At the AM05 level, chalcopyrite copper aluminum ditelluride shows a calculated widest gap near the Fermi level of 1.203 eV and a calculated gap between filled and empty levels of 1.203 eV. Experimentally, CuAlTe2 (I-42d) has a band gap of 2.06 eV (chalcopyrite, 300 K).
At the DFT (LDA) level, Hf₂Ti₂C₃N (space group R3̄m, #166) shows a density of states within about 0.2 eV of the Fermi level of 0.237 states/eV per atom.